According to MACE-MPA-0+D3(BJ) (machine-learned potential), ZrGeO4 [I41/amd] has a C44 of 82.22 GPa, a highest zone-center phonon frequency of the computed cell of 854.0 1/cm, a Voigt-Reuss-Hill Poisson ratio ν_VRH of 0.324, a longitudinal sound speed in the polycrystalline material of 7.631 km s⁻¹, an aggregate shear-wave velocity V_S of 3.893 km s⁻¹ and a θ_D from the mean sound velocity of 566.6 K. At the SevenNet-l3i5 (machine-learned potential) level, NbCaB4 [P6/mmm, No. 191] shows a C44 of 126.7 GPa, a Voigt-Reuss-Hill Poisson ratio ν_VRH of 0.239, a longitudinal sound speed in the polycrystalline material of 9.032 km s⁻¹, an aggregate shear-wave velocity V_S of 5.290 km s⁻¹ and a θ_D from the mean sound velocity of 795.4 K. At the PET-OMat-S (machine-learned potential) level, AlCuCo [P3m1, No. 156] shows a C44 of 54.45 GPa and a Voigt-Reuss-Hill Poisson ratio ν_VRH of 0.324. At the SevenNet-l3i5 (machine-learned potential) level, V4C3Si [P6_3/mmc, No. 194] shows a C44 of 95.50 GPa and a Voigt-Reuss-Hill Poisson ratio ν_VRH of 0.337. According to PET-OMat-S (machine-learned potential), Co4Hg3CuS8 [R-3m, No. 166] has a C44 of 10.10 GPa, a highest zone-center phonon frequency of the computed cell of 371.1 1/cm, a Voigt-Reuss-Hill Poisson ratio ν_VRH of 0.357, a longitudinal sound speed in the polycrystalline material of 4.011 km s⁻¹, an aggregate shear-wave velocity V_S of 1.889 km s⁻¹ and a θ_D from the mean sound velocity of 241.3 K. At the EAM (force field) level, Cu8Ti [I4/mmm, No. 139] shows a C44 of 54.43 GPa, a Voigt-Reuss-Hill Poisson ratio ν_VRH of 0.352, a longitudinal sound speed in the polycrystalline material of 3.842 km s⁻¹, an aggregate shear-wave velocity V_S of 1.837 km s⁻¹ and a θ_D from the mean sound velocity of 265.5 K. At the SevenNet-l3i5 (machine-learned potential) level, BeAg2SiTe4 [I-4] shows a C44 of 18.28 GPa, a Voigt-Reuss-Hill Poisson ratio ν_VRH of 0.351, a longitudinal sound speed in the polycrystalline material of 3.359 km s⁻¹, an aggregate shear-wave velocity V_S of 1.609 km s⁻¹ and a θ_D from the mean sound velocity of 175.4 K. According to PBEsol, ordered Sn0.8Ge0.2Te [R-3m, No. 166] has a C44 of 54.08 GPa, a Voigt-Reuss-Hill Poisson ratio ν_VRH of 0.222, a longitudinal sound speed in the polycrystalline material of 3.767 km s⁻¹, an aggregate shear-wave velocity V_S of 2.252 km s⁻¹ and a θ_D from the mean sound velocity of 238.8 K. When Sn0.8Ge0.2Te (alloy, NaCl type, Fm-3m) is measured, the Debye temperature is 130 K (powder, effective value for Sn atoms, cubic phase, p-type, Mössbauer recoilless fraction). At the MACE-MPA-0 (machine-learned potential) level, CrMo3Nb4 [P4/mmm, No. 123] shows a C44 of 30.31 GPa, a Voigt-Reuss-Hill Poisson ratio ν_VRH of 0.384, a longitudinal sound speed in the polycrystalline material of 6.052 km s⁻¹, an aggregate shear-wave velocity V_S of 2.630 km s⁻¹ and a θ_D from the mean sound velocity of 347.7 K. According to PET-OMat-S (machine-learned potential), Ga2In3As2Sb3 [R3m, No. 160] has a C44 of 20.24 GPa, a Voigt-Reuss-Hill Poisson ratio ν_VRH of 0.274, a Vickers hardness H_V from an empirical formula of 3.474 GPa, a longitudinal sound speed in the polycrystalline material of 3.724 km s⁻¹, an aggregate shear-wave velocity V_S of 2.079 km s⁻¹ and a θ_D from the mean sound velocity of 218.9 K. According to EAM (force field), CuMoTi2 [P4/mmm, No. 123] (remark: doubtful: it relaxed to a cell whose proportions differ from the given one's by over 8%) has a C44 of 83.64 GPa, a Voigt-Reuss-Hill Poisson ratio ν_VRH of 0.308, a longitudinal sound speed in the polycrystalline material of 5.633 km s⁻¹, an aggregate shear-wave velocity V_S of 2.968 km s⁻¹ and a θ_D from the mean sound velocity of 394.0 K. At the PET-OMat-S (machine-learned potential) level, Mn8Co [I4/mmm] (remark: not the ground state) shows a C44 of 138.2 GPa, a Voigt-Reuss-Hill Poisson ratio ν_VRH of 0.175, a longitudinal sound speed in the polycrystalline material of 5.008 km s⁻¹, an aggregate shear-wave velocity V_S of 3.144 km s⁻¹ and a θ_D from the mean sound velocity of 461.5 K. At the MACE-MPA-0 (machine-learned potential) level, BiLu2O2 [I4/mmm, No. 139] shows a C44 of 19.38 GPa, a Voigt-Reuss-Hill Poisson ratio ν_VRH of 0.318, a longitudinal sound speed in the polycrystalline material of 3.390 km s⁻¹, an aggregate shear-wave velocity V_S of 1.753 km s⁻¹ and a θ_D from the mean sound velocity of 219.1 K. At the PET-OMat-S (machine-learned potential) level, YLaBC2 [I4mm, No. 107] shows a C44 of 1.20 GPa and a Voigt-Reuss-Hill Poisson ratio ν_VRH of 0.376. According to PBEsol, GaMn3Hf3Sb2 [P-62m, No. 189] has a C44 of -2.04 GPa, a highest zone-center phonon frequency of the computed cell of 247.2 1/cm and a maximum site-projected spin moment of 3.044 μ_B. According to r2SCAN+D3(BJ), H4NI [P4/nmm] has a C44 of 7.38 GPa and a Voigt-Reuss-Hill Poisson ratio ν_VRH of 0.244. At the SevenNet-l3i5 (machine-learned potential) level, Pt2Ni12Si7 [P-6] shows a C44 of 73.36 GPa and a Voigt-Reuss-Hill Poisson ratio ν_VRH of 0.387. At the SevenNet-0 (machine-learned potential) level, AuCu5Sn6 [P-3m1] shows a C44 of 25.89 GPa and a Voigt-Reuss-Hill Poisson ratio ν_VRH of 0.402. According to SevenNet-l3i5 (machine-learned potential), Mn5V4Nb [P4/mmm, No. 123] has a C44 of 44.78 GPa, a Voigt-Reuss-Hill Poisson ratio ν_VRH of 0.407, a longitudinal sound speed in the polycrystalline material of 6.255 km s⁻¹, an aggregate shear-wave velocity V_S of 2.478 km s⁻¹ and a θ_D from the mean sound velocity of 362.7 K. According to CAM-B3LYP, Na2MgCoF6 [R3] has a C44 of 41.08 GPa, a highest zone-center phonon frequency of the computed cell of 509.8 1/cm, a maximum site-projected spin moment of 2.729 μ_B, a Voigt-Reuss-Hill Poisson ratio ν_VRH of 0.302, a longitudinal sound speed in the polycrystalline material of 6.141 km s⁻¹ and an aggregate shear-wave velocity V_S of 3.273 km s⁻¹. At the PBEsol level, β-cristobalite SiO2 [I-42d] shows a C44 of 19.69 GPa, a longitudinal sound speed in the polycrystalline material of 5.227 km s⁻¹, an aggregate shear-wave velocity V_S of 3.611 km s⁻¹ and a θ_D from the mean sound velocity of 470.9 K. When SiO2 (amorphous) is measured, the longitudinal speed of sound is 5968 m/s (293 K) and the transverse speed of sound is 3740 m/s (fused quartz, hypersonic, 12.2 GHz, Brillouin scattering). When SiO2 (phase not stated) is measured, the Debye temperature is 586 K (single crystal). According to MACE-MPA-0+D3(BJ) (machine-learned potential), AuBa2N [R-3m, No. 166] has a C44 of 22.84 GPa, a Voigt-Reuss-Hill Poisson ratio ν_VRH of 0.310, a longitudinal sound speed in the polycrystalline material of 2.978 km s⁻¹, an aggregate shear-wave velocity V_S of 1.561 km s⁻¹ and a θ_D from the mean sound velocity of 171.8 K. At the SevenNet-l3i5 (machine-learned potential) level, Mn4Cr3 [I4/mmm, No. 139] shows a C44 of 139.6 GPa, a Voigt-Reuss-Hill Poisson ratio ν_VRH of 0.406, a longitudinal sound speed in the polycrystalline material of 7.652 km s⁻¹, an aggregate shear-wave velocity V_S of 3.042 km s⁻¹ and a θ_D from the mean sound velocity of 460.6 K. According to MACE-MPA-0+D3(BJ) (machine-learned potential), In2S2Se [R-3m, No. 166] has a C44 of 17.53 GPa and a Voigt-Reuss-Hill Poisson ratio ν_VRH of 0.282. According to PBEsol, GaRh3 [Pm-3m, No. 221] has a C44 of 116.0 GPa and a Voigt-Reuss-Hill Poisson ratio ν_VRH of 0.385. According to EAM (force field), Pt2NiAg [R-3m] has a C44 of 40.60 GPa, a Voigt-Reuss-Hill Poisson ratio ν_VRH of 0.370, a longitudinal sound speed in the polycrystalline material of 3.995 km s⁻¹, an aggregate shear-wave velocity V_S of 1.817 km s⁻¹ and a θ_D from the mean sound velocity of 252.3 K. At the EAM (force field) level, Pt4Ag [C2/m] shows a C44 of 43.86 GPa, a Voigt-Reuss-Hill Poisson ratio ν_VRH of 0.381, a longitudinal sound speed in the polycrystalline material of 3.846 km s⁻¹, an aggregate shear-wave velocity V_S of 1.687 km s⁻¹ and a θ_D from the mean sound velocity of 228.8 K. At the MACE-MPA-0 (machine-learned potential) level, Sc6Sn2O [P-3m1] shows a C44 of 43.19 GPa, a Voigt-Reuss-Hill Poisson ratio ν_VRH of 0.259, a longitudinal sound speed in the polycrystalline material of 5.336 km s⁻¹, an aggregate shear-wave velocity V_S of 3.045 km s⁻¹ and a θ_D from the mean sound velocity of 370.8 K. At the PET-OMat-S (machine-learned potential) level, HfZrAu2 [P4mm] shows a C44 of 85.54 GPa, a Voigt-Reuss-Hill Poisson ratio ν_VRH of 0.296, a longitudinal sound speed in the polycrystalline material of 3.950 km s⁻¹, an aggregate shear-wave velocity V_S of 2.127 km s⁻¹ and a θ_D from the mean sound velocity of 261.2 K. At the MACE-MPA-0 (machine-learned potential) level, CoCu2Br4 [I-42m, No. 121] shows a C44 of 13.15 GPa, a Voigt-Reuss-Hill Poisson ratio ν_VRH of 0.281, a longitudinal sound speed in the polycrystalline material of 2.562 km s⁻¹, an aggregate shear-wave velocity V_S of 1.415 km s⁻¹ and a θ_D from the mean sound velocity of 157.7 K. According to PBEsol, chalcopyrite MgSiAs2 has a C44 of 40.97 GPa, a Voigt-Reuss-Hill Poisson ratio ν_VRH of 0.311, a longitudinal sound speed in the polycrystalline material of 5.239 km s⁻¹, an aggregate shear-wave velocity V_S of 2.742 km s⁻¹ and a θ_D from the mean sound velocity of 319.4 K. According to PET-OMat-S (machine-learned potential), InAu2Hf2 [P4_2/mnm, No. 136] has a C44 of 64.63 GPa, a Voigt-Reuss-Hill Poisson ratio ν_VRH of 0.316, a longitudinal sound speed in the polycrystalline material of 3.762 km s⁻¹, an aggregate shear-wave velocity V_S of 1.950 km s⁻¹ and a θ_D from the mean sound velocity of 238.5 K.